Simulation summary

Al$_{2}$HgSe$_{2}$ in C2/m / HSE06 / calculated band gap: 1.69 eV
CS$_{3}$Sc$_{4}$ in I4/mmm / HISS / calculated band gap: 0.00 eV